Calculated properties

1. a single Zn adatom on Co(0001): RPBE d$_{min}$(adatom–Co) at the saddle point of the lowest-energy hopping path 2.45 angstrom, adatom z coordinate at the saddle point of the easiest hop, with the clean surface's topmost atom at z = 0 2.07 angstrom, net Bader charge at the saddle point of the lowest-energy hopping path 0.17 e, abs(m$_{s}$) of the adatom from Hirshfeld partitioning, saddle point of the lowest-barrier hop 0.04 μB